Computed values

When intermetallic MgPd5Zn2(100) (No. 139) (8.2 Å thick layer) is calculated with vdW-DF-C09, the density of states within about 0.2 eV of the Fermi level is 0.258 states/eV per atom.